Computed values

When SnAlAg2Co4 (space group #123) (superlattice with a 1 + 1 repeat) is calculated with PBEsol+SOC, the magnetic moment is 0.5 μB/atom.
When CoPt2 (space group #139) is calculated with DFT-PBEsol, the magnetic moment is 0.9 μB/atom.